Simulation summary

- HfTaMoRh (F-43m): DFT-r2SCAN elastic constant (C11) 402 GPa, elastic constant (C12) 125 GPa, elastic constant (C44) 81.5 GPa
- MgZnAl6 (Amm2): DFT-r2SCAN elastic constant (C44) 39.5 GPa, elastic constant (C55) 43.9 GPa, elastic constant (C66) 41.9 GPa
- Al₂Au₃Cu₄ (P1̄, no. 2): DFT-r2SCAN elastic constant (C44) 56.0 GPa, elastic constant (C55) 16.5 GPa, elastic constant (C66) 64.8 GPa, elastic constant (C14) 1.0 GPa, elastic constant (C15) -21.2 GPa, elastic constant (C16) 3.9 GPa
- Cu₂Hf₂Sn (Cmmm, no. 65): DFT-r2SCAN elastic constant (C44) 65.1 GPa, elastic constant (C55) 55.3 GPa, elastic constant (C66) 74.8 GPa
- AuS₂Y₄ (Cmcm, no. 63): DFT-r2SCAN elastic constant (C11) 136 GPa, elastic constant (C12) 68.8 GPa, elastic constant (C13) 42.3 GPa, elastic constant (C22) 125 GPa, elastic constant (C23) 53.9 GPa, elastic constant (C33) 144 GPa
- eta-Al₂NNiTi₃: DFT-r2SCAN elastic constant (C11) 361 GPa, elastic constant (C12) 84.2 GPa, elastic constant (C44) 133 GPa
- BeHgTe₂ (P4̄m2, no. 115): r²SCAN+rVV10 elastic constant (C11) 84.0 GPa, elastic constant (C12) 25.5 GPa, elastic constant (C13) 41.9 GPa, elastic constant (C33) 76.7 GPa, elastic constant (C44) 28.1 GPa, elastic constant (C66) 14.6 GPa
- magnesium metaborate (C2/c, no. 15): DFT-r2SCAN elastic constant (C44) 163 GPa, elastic constant (C55) 103 GPa, elastic constant (C66) 63.8 GPa, elastic constant (C15) -12.0 GPa, elastic constant (C25) -32.8 GPa, elastic constant (C35) -59.2 GPa